Computed values

With HSE06, we obtain for Ta₄Pt (Fmmm) a density of states within about 0.4 eV of the Fermi energy of 0.772 states/eV per atom.
With r2SCAN, we obtain for Zr₃P₄ (I4̄3d) a density of states within about 0.4 eV of the Fermi energy of 0.191 states/eV per atom.
With r2SCAN-L, we obtain for Ta₃Nb₂W (Cmmm) a density of states within about 0.4 eV of the Fermi energy of 1.219 states/eV per atom and a mixing enthalpy with respect to Cmmm Nb₅W and Cmmm Ta₅W of -4.873 meV per atom.
With LDA, we obtain for K4GaB3C4 (Imm2) a density of states within about 0.4 eV of the Fermi energy of 0.157 states/eV per atom.
With optB88-vdW, we obtain for Hf₅TiMo₂Ga₄ (Cm) a density of states within about 0.4 eV of the Fermi energy of 0.486 states/eV per atom.
Calculations on InAl₅N₄P₂ (P3m1) (in the GaAl₅N₄P₂ lattice) with MS1 yield a density of states within about 0.4 eV of the Fermi energy of 0.110 states/eV per atom.
Calculations on Mg3La2Ag (Pmm2) with PBEsol yield a density of states within about 0.4 eV of the Fermi energy of 0.833 states/eV per atom.
With LDA, we obtain for Zr₃Rh₆Fe₂Co (C2/m) (remark: not the ground state) a density of states within about 0.4 eV of the Fermi energy of 1.168 states/eV per atom, a near-EF spin polarization of -16.58 % and a largest local magnetic moment (spin contribution) of 2.203 μB.
Calculations on Nb₅Zn (Cmmm) with HSE03 yield a density of states within about 0.4 eV of the Fermi energy of 0.870 states/eV per atom, a GH of 49.32 GPa, a modulus of elasticity (Hill average) of 134.8 GPa, a maximum zone-centre phonon frequency ω_max of the modelled cell of 235.7 cm⁻¹, a Poisson's ratio from the Hill-averaged bulk and shear moduli of 0.367 and an isotropic aggregate VP of 5.261 km/s.
With TASK, we obtain for MgMnPt₂ (Pmmm) a density of states within about 0.4 eV of the Fermi energy of 0.245 states/eV per atom and a largest local magnetic moment (spin contribution) of 4.289 μB.
Calculations on Hf₃ZrGe₄Sb₄ (I4mm) (under an applied pressure of 2 GPa) with PBEsol yield a density of states within about 0.4 eV of the Fermi energy of 0.332 states/eV per atom.
With optB88-vdW, we obtain for Ta6CN5 (P-6m2) a density of states within about 0.4 eV of the Fermi energy of 0.284 states/eV per atom.
Calculations on Ni5AuSn6 (R-3) with TM yield a density of states within about 0.4 eV of the Fermi energy of 0.467 states/eV per atom.
With HSE06, we obtain for Sn₂ReMoS₈ (P3m1) a density of states within about 0.4 eV of the Fermi energy of 0.144 states/eV per atom.
With r2SCAN+D3(BJ), we obtain for Ba₆InGaO₁₀ (I4̄2m) a density of states within about 0.4 eV of the Fermi energy of 1.068 states/eV per atom.
With optB86b-vdW, we obtain for CuAgP (F-43m) a density of states within about 0.4 eV of the Fermi energy of 0.427 states/eV per atom.
Calculations on Lu8Si5C (I-4) with HSE06 yield a density of states within about 0.4 eV of the Fermi energy of 0.244 states/eV per atom.
With r2SCAN+SOC, we obtain for GeSn₂ (P3m1) a density of states within about 0.4 eV of the Fermi energy of 0.110 states/eV per atom.
Calculations on ZrTi₅C₆ (P4/mmm) with LDA yield a density of states within about 0.4 eV of the Fermi energy of 0.169 states/eV per atom.
With HSE06, we obtain for Ca₂ReNi₂ (C2/m) (in the Ca₂MnNi₂ lattice) a density of states within about 0.4 eV of the Fermi energy of 0.669 states/eV per atom.
Calculations on Cu3InGa2Te6 (Cm) with HSEsol yield a density of states within about 0.4 eV of the Fermi energy of 0.059 states/eV per atom and a mixing enthalpy with respect to R3m CuGaTe₂ and R3m CuInTe₂ of -0.620 meV per atom.
With LDA, we obtain for Ba₃Ti₂Se₆ (I4/mmm) (in the Ba₃Ti₂S₆ lattice) a density of states within about 0.4 eV of the Fermi energy of 0.575 states/eV per atom.
Calculations on Ti₂NbAlC₂ (P3m1) with PBEsol yield a density of states within about 0.4 eV of the Fermi energy of 0.328 states/eV per atom, a GH of 133.0 GPa, a modulus of elasticity (Hill average) of 319.6 GPa, a C11 of 363.1 GPa, a C12 of 91.14 GPa and a C13 of 98.88 GPa.
Calculations on ordered FeSi₀.₂₅Ge₀.₇₅ (Im3̄m) with TPSS (remark: doubtful) yield a density of states within about 0.4 eV of the Fermi energy of 0.533 states/eV per atom.